Compound & System & Functional & Remark & Gas-phase electronic part of the Gibbs energy barrier at 25 °C [kJ/mol] & Continuum solvation part of the Gibbs energy barrier at 25 °C [kJ/mol] & Zero-point part of the Gibbs energy barrier at 25 °C [kJ/mol] & Thermal enthalpy part of the Gibbs energy barrier at 25 °C [kJ/mol] & Entropic (-TΔS) part of the Gibbs energy barrier at 25 °C [kJ/mol] \\
\hline
cleavage of the Si–O bond in the Al silicate model cluster Si(OH)3-OAl(OH)2(H2O) by aqueous HF2⁻ & 3 further explicit waters, etchant at 1 mol/L, associative path & ωB97M-V/SMD//B3LYP-D4 & this method missed its lab check; the metal has fewer neighbors than in many solids, so may react far more easily than its film; the metal may hold too few waters; forms with a further bridge, which can be much lower, were left out & 88.5 & -28.3 & -10.6 & -2.7 & 5.8 \\